Simulation summary

| Crystal | Functional | Remark | Result |
|---|---|---|---|
| Pm-3m CoGa(110)/P-1 Fe3Al2Si3(001) | r²SCAN+rVV10 with HSE06 band edges | this method failed a lab check: a barrier's change between two metals on one substrate | electron barrier 0.76 eV; hole barrier 0.25 eV |
| I4/mmm Bi2O2Se(112)/P63/mmc WSe2(0001) | r²SCAN+rVV10 | - | work of separation 0.37 J/m²; shortest distance across 3.36 Å; interface dipole 0.02 eV |